First-principles data

crystal	space group	case	method	remark	surface energy [J/m2]
yttrium tungsten nitride YWN3	Pmc21	(010)-oriented surface, 17.7 Å thick	HISS	doubtful: it includes the strain energy of another functional's geometry	1.12